First-principles data

Hf$_{3}$Sc$_{2}$YN$_{6}$ (C2/m, #12), (010) surface plane, 4.8 Å thick film
functional: r²SCAN
⟨d$_{NN}$⟩: 2.203 angstrom
film thickness measured between the outermost atomic centers: 3.101 angstrom
minimum distance between any two atoms: 2.168 angstrom

RhYMg (P$\bar{6}$2m, #189), (10$\bar{1}$0) surface plane, 12.5 Å thick film
functional: r²SCAN
⟨d$_{NN}$⟩: 2.742 angstrom
film thickness measured between the outermost atomic centers: 11.20 angstrom
minimum distance between any two atoms: 2.625 angstrom

matlockite-type BaFI (P4/nmm, #129), (100) surface plane, 6.9 Å thick film
functional: GGA-PBEsol
⟨d$_{NN}$⟩: 2.883 angstrom
film thickness measured between the outermost atomic centers: 4.934 angstrom
minimum distance between any two atoms: 2.529 angstrom

Ti5Co4Al (P4/mmm), (101) surface, 11.3 Å film
functional: GGA-PBEsol
⟨d$_{NN}$⟩: 2.475 angstrom
film thickness measured between the outermost atomic centers: 10.57 angstrom
minimum distance between any two atoms: 2.333 angstrom

Ir$_{5}$Ru$_{4}$ (I4/mmm, #139), (110) surface plane, 11.4 Å thick film
functional: r²SCAN
⟨d$_{NN}$⟩: 2.612 angstrom
film thickness measured between the outermost atomic centers: 9.405 angstrom
minimum distance between any two atoms: 2.588 angstrom

Ti3Nb2C2N3 (I4/mmm), (001) surface, 10.8 Å film
functional: r²SCAN
⟨d$_{NN}$⟩: 2.132 angstrom
film thickness measured between the outermost atomic centers: 8.775 angstrom
minimum distance between any two atoms: 2.069 angstrom

Au$_{5}$PdCa$_{6}$ (Cmmm, #65), (010) surface plane, 15.1 Å thick film
functional: r²SCAN
⟨d$_{NN}$⟩: 3.019 angstrom
film thickness measured between the outermost atomic centers: 12.75 angstrom
minimum distance between any two atoms: 2.948 angstrom

DyMoB4 (Pbam), (010) surface, 11.6 Å film
functional: GGA-PBEsol
⟨d$_{NN}$⟩: 1.966 angstrom
film thickness measured between the outermost atomic centers: 10.01 angstrom
minimum distance between any two atoms: 1.685 angstrom

SnTa$_{2}$Se$_{4}$ (Imm2, #44), (100) surface plane, 3.4 Å thick film
functional: r²SCAN
⟨d$_{NN}$⟩: 2.583 angstrom
film thickness measured between the outermost atomic centers: 2.089 angstrom
minimum distance between any two atoms: 2.531 angstrom

ruthenium monoboride (I4$_{1}$md, #109), (100) surface plane, 8.5 Å thick film
functional: r²SCAN
⟨d$_{NN}$⟩: 2.087 angstrom
film thickness measured between the outermost atomic centers: 7.008 angstrom
minimum distance between any two atoms: 1.996 angstrom

Sc2Pt4AlSi (Amm2), (010) surface, 8.8 Å film
functional: r²SCAN
⟨d$_{NN}$⟩: 2.532 angstrom
film thickness measured between the outermost atomic centers: 7.550 angstrom
minimum distance between any two atoms: 2.379 angstrom

Co$_{2}$Sc$_{2}$Si (Immm, #71), (100) surface plane, 7.5 Å thick film
functional: r²SCAN
⟨d$_{NN}$⟩: 2.386 angstrom
film thickness measured between the outermost atomic centers: 5.678 angstrom
minimum distance between any two atoms: 2.251 angstrom

Ni$_{3}$Pd (R$\bar{3}$m, #166), (11$\bar{2}$0) surface plane, 3.9 Å thick film
functional: GGA-PBEsol
⟨d$_{NN}$⟩: 2.366 angstrom
film thickness measured between the outermost atomic centers: 2.755 angstrom
minimum distance between any two atoms: 2.216 angstrom

Pd2Ni2Zn3 (R-3m), (10-11) surface, 10.5 Å film
functional: r²SCAN
⟨d$_{NN}$⟩: 2.429 angstrom
film thickness measured between the outermost atomic centers: 9.872 angstrom
minimum distance between any two atoms: 2.314 angstrom

ScMg$_{4}$Se$_{5}$ (I4/mmm, #139), (001) surface plane, 13.7 Å thick film
functional: r²SCAN
⟨d$_{NN}$⟩: 2.698 angstrom
film thickness measured between the outermost atomic centers: 11.26 angstrom
minimum distance between any two atoms: 2.647 angstrom

MoCr2 (P63/mmc), (10-10) surface, 12.4 Å film
functional: r²SCAN
remark: doubtful: the cells may differ in a second way, such as a distortion that only some of them made, so their differences needn't come from the stated change
⟨d$_{NN}$⟩: 2.417 angstrom
film thickness measured between the outermost atomic centers: 10.57 angstrom
minimum distance between any two atoms: 2.218 angstrom

ZnRhSc$_{2}$ (Fm$\bar{3}$m, #225), (110) surface plane, 4.6 Å thick film
functional: r²SCAN
⟨d$_{NN}$⟩: 2.590 angstrom
film thickness measured between the outermost atomic centers: 2.457 angstrom
minimum distance between any two atoms: 2.531 angstrom

Cu$_{8}$AgPt$_{3}$ (C2/m, #12), (001) surface plane, 19.2 Å thick film
functional: r²SCAN
⟨d$_{NN}$⟩: 2.569 angstrom

Hf$_{5}$Te$_{4}$ (I4/m, #87), (101) surface plane, 14.1 Å thick film
functional: r²SCAN
⟨d$_{NN}$⟩: 2.864 angstrom
film thickness measured between the outermost atomic centers: 12.97 angstrom
minimum distance between any two atoms: 2.765 angstrom

Au$_{2}$MgCa (P4/mmm, #123), (110) surface plane, 12.1 Å thick film
functional: r²SCAN
⟨d$_{NN}$⟩: 2.865 angstrom
film thickness measured between the outermost atomic centers: 10.18 angstrom
minimum distance between any two atoms: 2.780 angstrom

PbCa$_{2}$I$_{6}$ (P$\bar{3}$1m, #162), 2D sheet, N = 3 layers
functional: HSE06+D3
⟨d$_{NN}$⟩: 3.156 angstrom
vertical height h between the lowest and highest atoms: 17.58 angstrom
mean interlayer distance: 7.018 angstrom

AgScSrSSe$_{2}$ (Cmcm, #63), (110) surface plane, 7.7 Å thick film
functional: HSE06
⟨d$_{NN}$⟩: 2.625 angstrom
film thickness measured between the outermost atomic centers: 8.024 angstrom
minimum distance between any two atoms: 2.485 angstrom

MoTaN$_{2}$ (P$\bar{6}$m2, #187), (11$\bar{2}$0) surface plane, 4.3 Å thick film
functional: r²SCAN
⟨d$_{NN}$⟩: 2.086 angstrom
film thickness measured between the outermost atomic centers: 2.817 angstrom
minimum distance between any two atoms: 2.043 angstrom

IrV$_{8}$ (I4/mmm, #139), (100) surface plane, 17.8 Å thick film
functional: r²SCAN
⟨d$_{NN}$⟩: 2.518 angstrom
film thickness measured between the outermost atomic centers: 16.41 angstrom
minimum distance between any two atoms: 2.368 angstrom